First-principles data

Formula; Space group; Case; Method; Remark; Result
Ga3NP2; Imm2, No. 44; biaxial ε∥ = +0.8%, (001) plane; DFT-r2SCAN; -; computed band-gap energy 0.7 eV
CaYSn2; P4/mmm, No. 123; -; MACE-MPA-0 (machine-learned potential); -; "G_Hill 17.22 GPa; Young's modulus (Voigt–Reuss–Hill average) 45.95 GPa; elastic stiffness c11 54.27 GPa; elastic stiffness c12 42.20 GPa; elastic stiffness c13 31.72 GPa; elastic stiffness c33 103.5 GPa"
ordered HgS0.8Se0.2; I4/mmm, No. 139; same cell size and shape as Pb5S4Se; HISS; -; computed band-gap energy 0.0 eV
half-Heusler NaCdAs; -; -; LC-ωPBE; -; computed band-gap energy 4.5 eV
LaSb2O4I; P4/mmm; -; DFT-r2SCAN; -; computed band-gap energy 0.9 eV
cesium hydrosulfide; P2_1/m, No. 11; -; DFT-r2SCAN; -; "crystallographic density Dx 2.950 g/cm³; avg. NN distance rNN 1.973 Å; lattice parameter a 4.875 Å; b-axis length 5.397 Å; unit-cell parameter c 7.267 Å; β (conventional cell) 102.2 deg"
Pt3Se2; R32, No. 155; -; LAK; -; N(E) within ~0.2 eV of EF 0.367 states/eV per atom
Ga2Al2Bi3Sb; C2, No. 5; -; PET-MAD-S 1.6 (machine-learned potential); -; "G_Hill 24.87 GPa; Young's modulus (Voigt–Reuss–Hill average) 63.02 GPa; highest zone-center phonon frequency of the computed cell 300.2 cm⁻¹; ΔH_mix relative to GaAlBi2 (I-42d) and GaAlSb2 (I-42d) 3.923 meV/atom; ν (Hill average) 0.267; aggregate compressional wave velocity VP 3.547 km/s"
Ba2SrSO6; Fm-3m, No. 225; -; PET-OMAD-S (machine-learned potential); -; "G_Hill 64.38 GPa; Young's modulus (Voigt–Reuss–Hill average) 163.8 GPa; elastic stiffness c11 221.1 GPa; elastic stiffness c12 69.27 GPa; elastic stiffness c44 57.67 GPa; ν (Hill average) 0.272"
ZnNiP; F-43m; -; DFT-HSE06; doubtful: it includes the strain energy of another functional's geometry; formation enthalpy -0.2 eV atom⁻¹
B4AlP3As2; R3m; -; PET-MAD-S 1.6 (machine-learned potential); -; bulk modulus K 122 GPa
EuFeCoP2; I-4m2, No. 119; -; DFT-PBEsol; -; "N(E) within ~0.2 eV of EF 0.767 states/eV per atom; spin polarization near EF 33.48 %; G_Hill 73.04 GPa; Young's modulus (Voigt–Reuss–Hill average) 177.2 GPa; elastic stiffness c11 280.2 GPa; elastic stiffness c12 86.70 GPa"